tetragonal Pd-Co-Ni compound Pd4CoNi in P4/nmm | PET-OMat-S (machine-learned potential) | C44: 94.12 GPa | frequency of the highest optical mode at Γ in the computed cell: 233.2 cm-1 | Poisson's ratio from the Hill-averaged bulk and shear moduli: 0.325 | longitudinal sound speed in the polycrystalline material: 4.786 km/s | polycrystalline shear wave velocity: 2.437 km/s | θD from the mean sound velocity: 337.8 K
rhombohedral vanadium(IV) selenide in R3m | rev-vdW-DF2 | magnetic moment per atom: 0.12 μB/atom
orthorhombic GaPdNiSrSi in Pma2, 2/2 superlattice | PBEsol | E_f: -0.64 eV/atom
rhombohedral ordered Na0.5Li0.5CaCl3 in R3, 1/1 superlattice | HSE06 | ρ_calc: 2.127 g/cm3 | ⟨dNN⟩: 2.667 Å | a: 6.845 Å | lattice parameter c: 18.63 Å | mean interatomic distance between lithium and its 6 nearest neighbouring atoms: 2.650 Å | mean interatomic distance between sodium and its 6 nearest neighbouring atoms: 2.818 Å
orthorhombic titanium germanide Ti3Ge in Cmcm | WC | E_f: -0.47 eV/atom
Ba2PtCu in R3m | r2SCAN | electronic density of states near the Fermi level (within about 0.4 eV): 0.699 states/eV per atom
tetragonal barium lead titanium oxide BaPbTi2O6 in P4mm, 1/1 superlattice | HSE06 | computed bandgap: 3.26 eV
CuCo2Sn in P4/mmm | r2SCAN (remark: doubtful: it relaxed to a cell whose proportions differ from the given one's by over 8%) | E_f: 0.17 eV/atom
orthorhombic Nb-Mo-W compound NbMoW6 in Pmmn, 2/2 superlattice | PET-OMat-S (machine-learned potential) | E_f: -0.03 eV/atom
triclinic ordered Cs0.5K0.5AuCl4 in P-1, 2/2 superlattice | HSE06 | cell volume per atom: 32.4 Å3/atom
orthorhombic hafnium vanadium molybdenum nitride HfV2MoN2 in Imm2 | PET-OMAD-S (machine-learned potential) (remark: doubtful: it relaxed to a cell whose proportions differ from the given one's by over 8%) | bulk modulus K: 212 GPa
hexagonal Nb2SiB in P63/mmc | PBEsol | cell volume per atom: 14.2 Å3/atom
BSe, sheet | MS-B86bl | computed bandgap: 2.96 eV
HfNiGe in P-6m2 | LDA | electronic density of states near the Fermi level (within about 0.4 eV): 0.480 states/eV per atom
Ru2BiSb in Pmc21, 1 + 1 superlattice | r2SCAN | electronic density of states near the Fermi level (within about 0.4 eV): 0.844 states/eV per atom
orthorhombic Ta-Nb-Fe-Pt compound Ta2Nb2FePt in Cmmm, 2/2 superlattice | PBEsol | bulk modulus K: 231 GPa
monoclinic BiHg2SbAs2 in Pc, 2/2 superlattice | HSE06 (remark: doubtful: the k-mesh, or the interpolation on it, may be too coarse) | electronic density of states near the Fermi level (within about 0.4 eV): 0.229 states/eV per atom
orthorhombic ordered Ti3Ta0.5Nb0.5 in Pmm2, 1/1 superlattice | r2SCAN | ρ_calc: 6.676 g/cm3 | ⟨dNN⟩: 2.766 Å | a: 4.715 Å | unit cell dimension b: 5.629 Å | lattice parameter c: 5.259 Å | mean interatomic distance between niobium and its 12 nearest neighbouring atoms: 2.930 Å
trigonal ordered Hf0.5Ti0.5S2 in P-3m1, 4/4 superlattice | r2SCAN+D3(BJ) | cell volume per atom: 20.7 Å3/atom
trigonal In-Sn-Bi compound InSnBi in P3m1 | r2SCAN | E_f: 0.17 eV/atom
cubic barium scandium nitride BaScN3 in Pm-3m | r2SCAN (remark: doubtful) | E_f: -0.04 eV/atom
tetragonal V-Cu compound V5Cu in P4/mmm | r2SCAN+SOC (remark: doubtful: it includes the strain energy of another functional's geometry) | E_f: 0.05 eV/atom
trigonal calcium zinc bismuth hydride CaZnBiH in P3m1 | r2SCAN | E_f: -0.52 eV/atom
Pt2Pd2Ni2AlGa in Pmmm, 2 + 2 superlattice | HSE06 (remark: doubtful: the cell isn't fully relaxed) | cell volume per atom: 13.9 Å3/atom